Computed values

1. Pa-3 MgSe2(110)/P4_2/nmc Zn3P2(100) interface: r²SCAN+rVV10 work per unit area to separate the interface into two free surfaces 0.969 J m⁻², shortest interatomic distance across the interface 2.32 angstrom, interfacial dipole energy 0.0351 eV